Computed values

compound, space group, case, theory, remark, result
one O atom on free-standing graphene with a four-atom hole (one C and its three neighbours), -, -, r2SCAN+rVV10, "not checked against measurements; roughly relaxed, and needn't be a minimum or a saddle", "energy at the narrowest point of the widest pore, relative to the free atom 0.79 eV"
diamond cubic Si, Fd-3m, "In on Si's site next to Te on Si's site, net spin 0 μB at charge +1 and 1 μB at charge 0", DD-r2SCAN, depends on the cell's size; such values missed their lab check, emission linewidth at 0 K for electron capture by the +1 charge state 0.04 eV; emission FWHM at 0 K for hole capture in charge state 0 0.06 eV
C dangling bond (backed by three Si) with added H near the interface of nitrided SiO2 on 4H-SiC(11-20), -, 0.8 Å into the 4H-SiC from interface 1, HISS, one site in one model; shallow levels aren't counted; a lower structure may be missing, stable charge state across the 4H-SiC band gap 0.00 e
ordered Hf0.5Zr0.5O2, "Pc, #7", "fluorine–silicon complex (F_{O}–Si_{Hf}), polar orthorhombic phase, Hf and Zr in alternate (001) planes, charge 0, spin 1/2, on the O site with 2 Hf and 1 Zr at a mean 2.11 Å, about C1 symmetry, nucleus: O with 1 Si at 1.72 Å, 2 Zr at 2.28 to 2.30 Å and 1 Hf at 2.34 Å, 1.72 Å from the atom with the most spin", PBEsol on HSE06 geometries, this charge is never the stable one, ¹⁷O isotropic hyperfine coupling constant -60.4 MHz; anisotropic part b of the ¹⁷O hyperfine interaction (A∥ = a_iso + 2b) -7.19 MHz; electric quadrupole interaction constant eQV_zz/h of O-17 -2.76 MHz; local spin population from Voronoi analysis 0.052 electrons
gaseous Zn(SH)2, -, name: bis(sulfanyl)zinc, binary-encounter-Bethe (BEB) theory on Hartree-Fock orbitals with an ωB97M-V threshold, this method missed its lab check, peak electron-impact TICS 10.8 Å²
hexagonal La2O3, -, "tin at the lanthanum position, overall spin moment 1 μB when the defect charge is 0, 0 μB when it is -1", r2SCAN + one-dimensional multiphonon theory with HSE06 coupling, "one charge is never the lowest (negative U); other routes probably dominate; such values missed their lab check badly, and real capture can be far faster", "electron-capture cross section of the 0 charge state at room temperature, direct multiphonon process 1.5e-21 cm²"
post-reaction complex of the abstraction RhF6 + GeH3 → RhF5 + GeH3F in the gas phase, -, spin triplet, r2SCAN-D4//ωB97X-D3(BJ), not checked against measurements, 298 K enthalpy referenced to the isolated reactants -377.6 kJ/mol
the reaction Si3H8* → SiH3SiH2SiH2* + H* on Si-terminated CoSi2(111) precovered with 3.4 (EtCp) per nm², -, 1.49 nm² cell, RPBE//rev-vdW-DF2, "the layer has a lower arrangement that the search missed; the barrier may be too high, as the path starts above the reactants' lowest state; the reactant is unbound in this method, so this means little", transition-state energy relative to the adsorbed reactant 2.44 eV
Si52N56H16 model of Si-rich a-SiN:H with 13% hydrogen content, -, "reaction Si-N + HCl → Si-Cl + H-N of one molecule with one Si-N bond, at one 1.73 Å bond picked as typical, with the attacked Si bonded to 1 H, 2 N and 1 Si, and the leaving N to 3 Si at angles of 108° and 127° to the bond", transition-state theory on r2SCAN+rVV10, "not checked against measurements; the glass is a bond-switching model; may be several orders of magnitude too high; the highest of 2 saddles; rough, as the saddle's unstable mode wasn't resolved; the attacked bond doesn't fully break; a higher saddle may lie on the way; no tunnelling or back reaction", "log10 of the rate constant in s⁻¹ from the pre-reaction complex at 25 °C -18.8; log10 of the reaction rate per bond in s⁻¹ at 25 °C, in equilibrium with the gas at 1 bar -19.2"
bare Ru(0001), -, "band of the rock of CH3 bonded to C (mixed with the C-C stretch of CH3 bonded to C; the lower in wavenumber of 2 such; one mode per cell) at the reacting site after the step EtSH → SEt* + H* (EtSH dissociates at a bond to H), 1.0 nm² cell", r2SCAN+rVV10, the product may have lower forms, contrib. of named motion to band 47 %
amorphous In-Ga-Zn oxide (In:Ga:Zn = 1:1:4), -, "O atom (of a hydroxyl; neighbours Zn at 2.03 Å (which has 5 O), Zn at 2.06 Å (4 O), In at 2.33 Å (6 O); H at 0.997 Å; 1.0 Å from the defect) at interstitial H (charge +1; as a hydroxyl; nearest metals Zn at 2.4 Å, In at 2.5 Å, Zn at 2.5 Å, In at 2.6 Å and Zn at 2.7 Å), 1 eV broadening, energy scale calibrated to ZnO's measured peak", r2SCAN with a full core hole, such values missed their lab check; a learned potential made the glass; includes a lasting rearrangement of the glass, X-ray absorption onset E_onset at the O K edge (0.25 Mb criterion) 533.35 eV; center of gravity of the O K-edge absorption from 528 to 548 eV 539.31 eV; X-ray energy at which the O K-edge absorption has its only peak 538.4 eV
alpha-GaN, -, "calcium–silicon complex (Ca_{Ga}–Si_{Ga}), charge 0, C1 symmetry, atom: the defect's Si, with 4 N as neighbours", r2SCAN meta-GGA, -, largest principal self-force constant with all other atoms frozen 35.9 eV/Å²; on-site force constant along the intermediate principal axis (all other atoms fixed) 29.6 eV/Å²; lowest eigenvalue of the single-atom Hessian (all other atoms frozen) 27.4 eV/Å²
amorphous indium gallium oxide with an atomic In:Ga ratio of 3:1, -, "O atom (bonded to 4 In; 3.64 Å from the defect) at an O vacancy holding one H (charge -1; as H on metal; the missing O was bonded to 3 In and 1 Ga; nearest metals In at 1.9 Å, In at 2.0 Å, Ga at 2.1 Å, In at 2.7 Å and Ga at 3.7 Å)", r2SCAN meta-GGA, "not checked against measurements; a learned potential made the glass; it may ionize in a larger cell; metals trap two of the electrons, and in HSE06 such forms are almost never as stable as charge +1; without the cell's charged background, about 0.2 eV higher per unit of positive charge; with the core hole its sign may differ", initial-state O 1s core-level binding energy shift relative to the O average in the defect-free film -0.05 eV; initial-state oxygen 1s core-electron binding energy minus that of the same atom without the defect -0.18 eV
second transition state for aqueous OH⁻ cleaving the Ge-Ge bond of the Ge model cluster Ge(GeH3)(OH)2-GeH3, -, "4 further explicit waters, etchant at 1 mol/L, associative path; at this point: Ge-Ge breaks", B3LYP-D4/C-PCM, -, Ge–Ge_LG distance (LG: leaving group) 3.336 Å; magnitude of the imaginary frequency ν‡ 60 1/cm
α-cristobalite SiO2(101) surface with 2.4 OSi(CH3)3 and 2.4 OH groups per nm², -, "Si atom (in SiH2; bonded to 2 H, and to C and Si of the surface) of reacted SiH2 (turned into CH5Si (with CH3 from the slab, on Si)), at a coverage of 0.61/nm²", r2SCAN+rVV10, one of several forms of this termination; other products may be lower, d(Si–H) 1.49 Å; d(Si–C_surf) 1.88 Å; bond distance r(Si–Si) to the surface 2.36 Å; Δz above the uppermost heavy atom of the adsorbate-free surface -1.0 Å
m-HfO2, -, "barium–fluorine complex (Ba_{Hf}–F_{i}), energetically preferred configuration in each charge state", HSE06 hybrid DFT, it may have changed its form; not checked against measurements, "E_form(ε_biax = -2%) − E_form(ε_biax = 0), (001) plane, q = -3, E_F = E_V 725 meV"
"hydroxylated α-Al2O3(0001), with 15.3 bridging OH per nm²", -, "band of the O-H stretch of hydrogen-bonded OH bonded to two Al (the lower in wavenumber of 2 such; one mode per cell) at the reacting site after the step O-SiMe3* + ZnEt2 → O-ZnEt* + SiMe3Et (earlier: SiMe3(NMe2) binds at O-H and loses NMe2 as HNMe2), 1.4 nm² cell", r2SCAN+rVV10, the product may have lower forms, mean internuclear distance r of the bonds taking part in the stretch 0.978 Å; Cartesian interatomic force constant along the bond 41.7 eV/Å²; H···O H-bond distance 2.04 Å
rock-salt MgO, -, "osmium at the magnesium position, overall spin moment 3 μB when the defect charge is +3, 2 μB when it is +2", r2SCAN meta-GGA, "such barriers missed their lab check, and real ones can be far lower", "classical hole capture barrier at charge +2 from the configuration coordinate diagram 0.01 eV; ΔE_b for h⁺ capture (Marcus), initial charge state +2 0.01 eV"
wurtzite AlN, "P6_3mc, #186", "scandium–vacancy complex (Sc_{Al}–Va_{N}), charge 0, spin 1/2, about Cs symmetry, nucleus: Sc with 4 N at 2.08 to 2.88 Å, part of the defect and with the most spin", PBEsol on HSE06 geometries, -, local spin population from Voronoi analysis 0.341 electrons
Si_2O≡Si dangling bond near the Si(001)/HfSiO4 interface, -, "0.7 Å into the Si from interface 1, the upper (001) face of Si against HfSiO4, total charge 0, reaction: among the atoms of Si• + HCl, a step that breaks O-Hf and O-H and forms Si-H and Si-Cl", RPBE, "one path at one site in one model; the start was held apart, and is no minimum; not checked against measurements", "energy difference between final and initial states, E_f − E_i -0.76 eV"
BiSbTe3, "P2/m, #10", "tantalum at the antimony position, chemically ordered alloy", HSE06 hybrid DFT, an unsure finite-size correction; a charge may not be stable; this method missed its lab check on levels, "zero-phonon line (ZPL) for hole capture at q = +1 0.39 eV; d_FC (hole capture, initial charge state +1) 0.10 eV; peak photon energy emitted if hole capture by the +1 charge state is radiative 0.30 eV; emission FWHM at room temperature for hole capture in charge state +1 0.17 eV"
"hydroxylated (0001) surface of wurtzite-type ZnO, bearing 5.6 bridging OH groups per square nanometre", -, "reaction O-H* + ZrCl4 → O-ZrCl3* + HCl (first ligand exchange), 1.08 nm² slab cell", rev-vdW-DF2//r2SCAN+rVV10, not checked against measurements; a more strongly bound state lies off this path; the polar slab has an unscreened field, adsorption energy of the reactant before it reacts (negative values mean binding) -3.15 eV
"SiH4* → SiH3* + H* step on IrSi(011) with Si termination, axes b < a < c, and 8.9 Cl per nm² preadsorbed", -, simulation cell of 1.57 nm² in the surface plane, harmonic transition-state theory on rev-vdW-DF2, this method missed its lab check on clean surfaces' barriers; any barrier to entering the layer is left out, decadic logarithm of the reactive sticking coefficient at 300 °C in the absence of blocking by the layer -5.2
rutile SnO2, -, "calcium at the tin position, charge -1, spin 1/2, about Cs symmetry, nucleus: Sn with 6 O at 2.05 to 2.07 Å, 4.72 Å from the atom with the most spin, mean of 2 alike", r2SCAN on HSE06 geometries, the isotropic part lacks core polarization, a_iso(¹¹⁹Sn) 28.3 MHz; A_dip(¹¹⁹Sn) (A∥ = A_iso + 2A_dip) -0.61 MHz